TaW2 [I4/mmm, no. 139], titanium substitutional on tungsten (TiW), 1 in every 18 substituted by r2SCAN+SOC (remark: doubtful: it includes the strain energy of another functional's geometry) => substitutional energy 0.43 eV
Al5PAsSb3 (010) [Imm2, no. 44], t_film = 8.4 Å by HSE12 (remark: doubtful: it includes the strain energy of another functional's geometry) => surface energy 0.69 J/m^2
InGaAl2S6 [R3] by r2SCAN => theoretical density 3.849 g/cm3, mean distance to the closest neighbouring atom 2.405 Å, lattice parameter along the a axis 6.203 Å, unit-cell edge length c 16.74 Å, In–neighbour distance averaged over the 6 closest atoms 2.612 Å, Ga–neighbour distance averaged over the 6 closest atoms 2.465 Å
Ti3VS8 [Immm, no. 71] by r2SCAN => theoretical density 3.250 g/cm3, mean distance to the closest neighbouring atom 2.351 Å, lattice parameter along the a axis 6.804 Å, cell parameter along the b axis 8.225 Å, unit-cell edge length c 8.237 Å, Ti–neighbour distance averaged over the 6 closest atoms 2.409 Å
CsAgSnCl6 [P312, no. 149] by r2SCAN (remark: doubtful) => harmonic average of the effective mass of holes over crystal directions 5.980 m0
Au2Pd3Sn2 [C2/m, no. 12] by OFR2 => average DOS within approximately ±0.2 eV of the Fermi level 0.324 states/eV per atom
CdAlCl4 [P-1, no. 2], sheet, N = 2 layers by HSE06+D3 => VBM depth below vacuum 7.00 eV
Cr5Al [P4/mmm], (110) surface, 8.1 Å film by PBEsol (remark: doubtful) => average DOS within approximately ±0.2 eV of the Fermi level 0.911 states/eV per atom, spin polarization around the Fermi energy 8.03 %, largest atomic spin magnetic moment 1.336 Bohr magnetons
TiAl2 [I41/amd], Zn substituting for Ti, 1 in 8 by OFR2 (remark: doubtful: it includes the strain energy of another functional's geometry) => substitutional energy 1.74 eV
K6InTe4Cl [P63mc], S substituting for Te (4-fold site), 1 in 16 by HSE06 => calculated maximum gap around the Fermi energy 2.909 eV, calculated energy gap between occupied and unoccupied states 2.909 eV
aluminum niobate [P2/c, no. 13] by r2SCANh => calculated maximum gap around the Fermi energy 4.550 eV, calculated energy gap between occupied and unoccupied states 4.550 eV
Nb2VCN2 [Pm] by r2SCAN => lattice parameter along the a axis 5.843 Å, cell parameter along the b axis 2.797 Å, unit-cell edge length c 7.716 Å
V4InAlC2 [P-6m2, no. 187], neutral antisite aluminum on the vanadium sublattice (Al(V)) (site 2 of 2), supercell of 32 atoms by HSE06 => average DOS within approximately ±0.4 eV of the Fermi level 0.412 states/eV per atom
half-Heusler MgPtSn, neutral vacant tin site (VSn), supercell of 24 atoms by optB86b-vdW (remark: doubtful) => average DOS within approximately ±0.4 eV of the Fermi level 0.469 states/eV per atom
MgZr2Rh (110) [P4mm, no. 99], t_film = 6.8 Å by v2-sregTM => average DOS within approximately ±0.2 eV of the Fermi level 0.952 states/eV per atom
SrAl4Ga2 [Pmm2] by r2SCAN => volume 21.3 Å³ per atom